PBE0-D3(BJ)/SMD//B3LYP-D4 predicts that Si-Si cleavage by OH⁻(aq) in silicon modeled as the SiH₃-SiH₃ cluster (4 extra explicit H2O, [etchant] = 1 M, associative pathway) (remark: this method missed its lab check; the change with temperature is unreliable) has a log10 of the reaction rate per bond in 1/s from the Eyring equation at 80 °C with 1 M etchant of 4.2.
ωB97M-V/C-PCM//B3LYP-D4 gives the oxidation of the Si–Ge bond in the SiGe cluster model Si(OH)₂F-GeH₃ by H₂O₂ in aqueous solution (3 additional explicit water molecules, 1 M etchant, stepwise oxidation) (remark: this method missed its lab check; the change with temperature is unreliable; ωB97M-V's barriers for Ge and SiGe are far above those from measured etch rates) a log10 of the reaction rate per bond in 1/s from the Eyring equation at 80 °C with 1 M etchant of -2.0.
r2SCAN-D4/SMD//B3LYP-D4 gives the aqueous cleavage of the Si-O bond of SiH(GeH3)2-OH (a cluster model of SiGe) by HF (3 further explicit waters, etchant at 1 mol/L, associative path) (remark: this method missed its lab check; the change with temperature is unreliable) a log10 of the reaction rate per bond in 1/s from the Eyring equation at 80 °C with 1 M etchant of 3.8.
PBE0-D3(BJ)/SMD//B3LYP-D4 gives aqueous Si–H oxidation of SiH(OH)₂-H with HO₂⁻ as the oxidizing agent (3 additional explicit water molecules, 1 M etchant, stepwise oxidation) (remark: this method missed its lab check; the change with temperature is unreliable) a log10 of the reaction rate per bond in 1/s from the Eyring equation at 80 °C with 1 M etchant of 4.6.
PBE0-D3(BJ)/SMD//B3LYP-D4 predicts that H₃PO₄-assisted hydrolysis of the Si–O bond in the SiGe cluster model Si(GeH₃)₃-OH in aqueous solution (3 extra explicit H2O, [etchant] = 1 M, associative pathway) (remark: this method missed its lab check; the change with temperature is unreliable) has a log10 of the reaction rate per bond in 1/s from the Eyring equation at 80 °C with 1 M etchant of -0.6 and a log10 of the reaction rate per bond in 1/s from the Eyring equation at 160 °C with 1 M etchant of -0.1.
ωB97M-V/C-PCM//B3LYP-D4 predicts that the aqueous oxidation of the Si-Si bond of Si(OH)3-SiH2BH3⁻ (a cluster model of boron-doped silicon) by peracetic acid (3 further explicit waters, etchant at 1 mol/L, multistep oxidation) (remark: this method missed its lab check; the change with temperature is unreliable) has a log10 of the reaction rate per bond in 1/s from the Eyring equation at 80 °C with 1 M etchant of -4.0.
LC-ωPBE-D3(BJ)/SMD//B3LYP-D4 gives Si-H bond oxidation by H₂SO₅ in aqueous solution (Si cluster model Si(SiH₃)₂(OH)-H) (stepwise oxidation mechanism, with 3 additional explicit waters, etchant as a preformed complex at 1 M) (remark: this method missed its lab check; the change with temperature is unreliable) a decadic logarithm of the Eyring–Polanyi rate per bond in s⁻¹ at 80 °C with the pre-formed etchant complex at 1 mol dm⁻³ of -8.2 and a decadic logarithm of the Eyring–Polanyi rate per bond in s⁻¹ at 130 °C with the pre-formed etchant complex at 1 mol dm⁻³ of -6.7.
LC-ωPBE-D3(BJ)/SMD//B3LYP-D4 gives the hydrolysis of the Si-Si bond in SiF₃-SiH(SiH₃)₂ (a cluster model of silicon) in aqueous solution (associative pathway in pure water, 3 extra explicit H2O) (remark: this method missed its lab check; the change with temperature is unreliable) a log10 of the per-bond transition state theory rate in s⁻¹ at 80 °C in pure H2O of -2.2 and a log10 of the per-bond transition state theory rate in s⁻¹ at 160 °C in pure H2O of -0.9.
LC-ωPBE-D3(BJ)/SMD//B3LYP-D4 predicts that the oxidation of the Al–Sb bond in the AlSb cluster model AlCl₂(H₂O)-SbH₂ by H₂O₂ in aqueous solution (3 additional explicit water molecules, 1 M etchant, stepwise oxidation) (remark: this method missed its lab check; the change with temperature is unreliable; the metal has fewer neighbors than in many solids, so may react far more easily than its film; the metal may hold too few waters; ωB97M-V's barriers on metals are below measured ones) has a log10 of the reaction rate per bond in 1/s from the Eyring equation at 80 °C with 1 M etchant of 2.6.
DLPNO-CCSD(T)/CBS//B3LYP-D4 plus ωB97M-V/SMD solvation predicts that the aqueous cleavage of the Si-Sn bond of SiH2(OH)-SnH3 (a cluster model of SiGeSn) by HF2⁻ (3 further explicit waters, etchant at 1 mol/L, associative path) (remark: this method missed its lab check; the change with temperature is unreliable; rough, as its top isn't a saddle) has a log10 of the reaction rate per bond in 1/s from the Eyring equation at 80 °C with 1 M etchant of 4.6.
LC-ωPBE-D3(BJ)/SMD//B3LYP-D4 gives the B-O bond of B(OH)F-OSi(OH)₃ (model cluster of borosilicate glass) cleaved in water by two HF units (1 M pre-complexed etchant, +3 explicit H2O, associative route) (remark: this method missed its lab check; the change with temperature is unreliable; rough, as its top isn't a saddle; a lower path may exist) a decadic logarithm of the Eyring–Polanyi rate per bond in s⁻¹ at 80 °C with the pre-formed etchant complex at 1 mol dm⁻³ of 4.5.
ωB97M-V/C-PCM//B3LYP-D4 predicts that Si–Ge bond cleavage in Si(GeH₃)(OH)₂-GeH₃ (a cluster model of SiGe) by HF₂⁻ in aqueous solution (2 extra explicit H2O, [etchant] = 1 M, associative pathway) (remark: this method missed its lab check; the change with temperature is unreliable; ωB97M-V's barriers for Ge and SiGe are far above those from measured etch rates) has a log10 of the reaction rate per bond in 1/s from the Eyring equation at 80 °C with 1 M etchant of 4.7.
LC-ωPBE-D3(BJ)/SMD//B3LYP-D4 gives aqueous-phase Si–N bond scission by F⁻/NH₄⁺ in the SiN_x model cluster Si(NH₂)(OH)₂-NH₂ (1 M pre-complexed etchant, +3 explicit H2O, associative route) (remark: this method missed its lab check; the change with temperature is unreliable; ωB97M-V's Si-N barriers are far below those from measured etch rates) a decadic logarithm of the Eyring–Polanyi rate per bond in s⁻¹ at 80 °C with the pre-formed etchant complex at 1 mol dm⁻³ of 4.7.
PBE0-D3(BJ)/SMD//B3LYP-D4 gives the aqueous cleavage of the Si-O bond of SiF3-OAl(OH)3⁻ (a cluster model of a silicate of Al) by HF2⁻ (3 further explicit waters, etchant at 1 mol/L, associative path) (remark: this method missed its lab check; the change with temperature is unreliable; continuum solvation is poor at so high a charge; another path, with a much lower barrier, may be taken instead; the metal has fewer neighbors than in many solids, so may react far more easily than its film; the metal may hold too few waters; forms with a further bridge, which can be much lower, were left out) a log10 of the reaction rate per bond in 1/s from the Eyring equation at 80 °C with 1 M etchant of 5.5.
LC-ωPBE-D3(BJ)/SMD//B3LYP-D4 gives hydrolytic cleavage of the molybdenum–oxygen bond of the MoO₃ model compound MoO₂(OH)-OMoO₂OH by H2O in an aqueous medium (cluster-continuum, 1 added explicit waters, pure H2O, hydrolysis path) (remark: this method missed its lab check; the change with temperature is unreliable; the metal has fewer neighbors than in many solids, so may react far more easily than its film; the metal may hold too few waters; ωB97M-V's barriers on metals are below measured ones; forms with a further bridge, which can be much lower, were left out) a log10 of the per-bond transition state theory rate in s⁻¹ at 80 °C in pure H2O of 6.0 and a log10 of the per-bond transition state theory rate in s⁻¹ at 160 °C in pure H2O of 5.7.
r2SCAN-D4/SMD//B3LYP-D4 gives the rupture of the Si–N linkage upon OH⁻ attack on Si(OH)₃–NHSiF₃ (a molecular model of silicon nitride) in aqueous media (3 extra explicit H2O, [etchant] = 1 M, associative pathway) (remark: this method missed its lab check; the change with temperature is unreliable; ωB97M-V's Si-N barriers are far below those from measured etch rates) a log10 of the reaction rate per bond in 1/s from the Eyring equation at 80 °C with 1 M etchant of 3.4.
r2SCAN-D4/SMD//B3LYP-D4 predicts that H₃PO₄ attack on cluster-modeled low-k organosilicate (Si(CH₃)(OH)₂-OSiH₃) in water with Si-O bond rupture (6 extra explicit H2O, [etchant] = 1 M, associative pathway) (remark: this method missed its lab check; the change with temperature is unreliable) has a log10 of the reaction rate per bond in 1/s from the Eyring equation at 80 °C with 1 M etchant of 1.1 and a log10 of the reaction rate per bond in 1/s from the Eyring equation at 160 °C with 1 M etchant of 1.4.
PBE0-D3(BJ)/SMD//B3LYP-D4 predicts that the oxidation of the Si–C bond in low-k OSG (modeled as a Si(OSiH₃)(OH)₂-CH₃ cluster) by H₂O₂ in water (3 additional explicit water molecules, 1 M etchant, stepwise oxidation) (remark: this method missed its lab check; the change with temperature is unreliable) has a log10 of the reaction rate per bond in 1/s from the Eyring equation at 80 °C with 1 M etchant of -11.7.
r2SCAN-D4/SMD//B3LYP-D4 gives Ge-H oxidation of the Ge model cluster GeH₂(GeH₃)-H by ClO⁻(aq) (3 extra explicit waters, c(etchant) = 1 mol/L, oxidation in one step) (remark: this method missed its lab check; the change with temperature is unreliable; B3LYP-D4 and ωB97M-V disagree, so the saddle may be misplaced; only the oxidant's O transfer was searched, and its Cl transfer may be much faster; ωB97M-V's barriers for Ge and SiGe are far above those from measured etch rates) a log10 of the reaction rate per bond in 1/s from the Eyring equation at 80 °C with 1 M etchant of -0.3.
PBE0-D3(BJ)/SMD//B3LYP-D4 predicts that the oxidation by aqueous H₂SO₅ of the Si-Si bond at a (100)-like Si(OH)₂-Si edge site of the H-terminated Si10 cage model of silicon (stepwise oxidation mechanism, with 3 additional explicit waters, etchant as a preformed complex at 1 M) (remark: this method missed its lab check; the change with temperature is unreliable) has a decadic logarithm of the Eyring–Polanyi rate per bond in s⁻¹ at 80 °C with the pre-formed etchant complex at 1 mol dm⁻³ of 0.6 and a decadic logarithm of the Eyring–Polanyi rate per bond in s⁻¹ at 130 °C with the pre-formed etchant complex at 1 mol dm⁻³ of 0.7.
ωB97M-V/C-PCM//B3LYP-D4 predicts that the aqueous cleavage of the Si-Si bond of Si(OH)3-Si(GeH3)3 (a cluster model of SiGe) by water (3 further explicit waters, in pure water, direct path with no adduct) (remark: this method missed its lab check; the change with temperature is unreliable) has a log10 of the per-bond transition state theory rate in s⁻¹ at 80 °C in pure H2O of -1.6 and a log10 of the per-bond transition state theory rate in s⁻¹ at 160 °C in pure H2O of -0.6.
LC-ωPBE-D3(BJ)/SMD//B3LYP-D4 predicts that the aqueous cleavage of the Si-O bond of Si(OH)3-OGa(OH)2(H2O) (a cluster model of a silicate of Ga) by water (helped by H3PO4) (3 further explicit waters, etchant at 1 mol/L, associative path) (remark: this method missed its lab check; the change with temperature is unreliable; B3LYP-D4 and ωB97M-V disagree, so the saddle may be misplaced; the metal has fewer neighbors than in many solids, so may react far more easily than its film; the metal may hold too few waters; forms with a further bridge, which can be much lower, were left out) has a log10 of the reaction rate per bond in 1/s from the Eyring equation at 80 °C with 1 M etchant of 2.0 and a log10 of the reaction rate per bond in 1/s from the Eyring equation at 160 °C with 1 M etchant of 2.8.
LC-ωPBE-D3(BJ)/SMD//B3LYP-D4 gives splitting of Si(CH₃)₂(OH)–OSi(OH)₃ (a cluster mimicking low-k organosilica) at the Si–O bond by H₂PO₄⁻ under aqueous conditions (3 extra explicit H2O, [etchant] = 1 M, associative pathway) (remark: this method missed its lab check; the change with temperature is unreliable; a lower path may exist) a log10 of the reaction rate per bond in 1/s from the Eyring equation at 80 °C with 1 M etchant of -2.2 and a log10 of the reaction rate per bond in 1/s from the Eyring equation at 160 °C with 1 M etchant of -1.3.
ωB97M-V/C-PCM//B3LYP-D4 predicts that scission of the Si-O bond of Si(CH₂Cl)(CH₃)₂-OSiH₃ by water in aqueous medium, with Si(CH₂Cl)(CH₃)₂-OSiH₃ a cluster model of a silylated oxide or low-k film (associative pathway in pure water, 3 extra explicit H2O) (remark: this method missed its lab check; the change with temperature is unreliable) has a log10 of the per-bond transition state theory rate in s⁻¹ at 80 °C in pure H2O of -9.7 and a log10 of the per-bond transition state theory rate in s⁻¹ at 160 °C in pure H2O of -7.3.
r2SCAN-D4/SMD//B3LYP-D4 predicts that hydrolytic cleavage of the scandium–oxygen bond of the Sc₂O₃ model compound Sc(OH)₂(H₂O)-OSc(OH)₂(H₂O) by H2O in an aqueous medium (hydrolysis in pure water, 3 additional explicit water molecules) (remark: this method missed its lab check; the change with temperature is unreliable; the metal has fewer neighbors than in many solids, so may react far more easily than its film; the metal may hold too few waters; ωB97M-V's barriers on metals are below measured ones; forms with a further bridge, which can be much lower, were left out) has a log10 of the per-bond transition state theory rate in s⁻¹ at 80 °C in pure H2O of 8.2 and a log10 of the per-bond transition state theory rate in s⁻¹ at 160 °C in pure H2O of 8.9.
r2SCAN-D4/SMD//B3LYP-D4 gives the aqueous Ti(OH)₃-OTi(OH)₃ + HF reaction (Ti–O cleavage, TiO₂ cluster model) (explicit solvation by 6 further H2O, 1 mol dm⁻³ etchant, mechanism in which the metal first coordinates the new ligand) (remark: this method missed its lab check; the change with temperature is unreliable; the metal has fewer neighbors than in many solids, so may react far more easily than its film; the metal may hold too few waters; ωB97M-V's barriers on metals are below measured ones; forms with a further bridge, which can be much lower, were left out) a log10 of the reaction rate per bond in 1/s from the Eyring equation at 80 °C with 1 M etchant of 5.9.
r2SCAN-D4/SMD//B3LYP-D4 predicts that H₃O⁺-promoted hydrolysis in water of the Y-O bond in Y(OH)₂(H₂O)-OSi(OH)₃, a cluster model of yttrium silicate (3 additional explicit water molecules, 1 M etchant, hydrolysis) (remark: this method missed its lab check; the change with temperature is unreliable; the metal has fewer neighbors than in many solids, so may react far more easily than its film; the metal may hold too few waters; ωB97M-V's barriers on metals are below measured ones; forms with a further bridge, which can be much lower, were left out) has a log10 of the reaction rate per bond in 1/s from the Eyring equation at 80 °C with 1 M etchant of 5.9 and a log10 of the reaction rate per bond in 1/s from the Eyring equation at 160 °C with 1 M etchant of 7.0.
LC-ωPBE-D3(BJ)/SMD//B3LYP-D4 gives HF-induced Si–H bond breaking in the silicon model cluster Si(SiH₃)₃–H in water (2 extra explicit H2O, [etchant] = 1 M, associative pathway) (remark: this method missed its lab check; the change with temperature is unreliable) a log10 of the reaction rate per bond in 1/s from the Eyring equation at 80 °C with 1 M etchant of -9.4.
DLPNO-CCSD(T)/CBS//B3LYP-D4 plus ωB97M-V/SMD solvation gives OH⁻-induced Si–H bond rupture in Si(SiH₃)₃-H (a molecular model of silicon) in aqueous media (etchant at 1 mol/L, no additional explicit waters, associative path) (remark: this method missed its lab check; the change with temperature is unreliable; with so few waters the barrier may be far off) a log10 of the reaction rate per bond in 1/s from the Eyring equation at 80 °C with 1 M etchant of 6.2.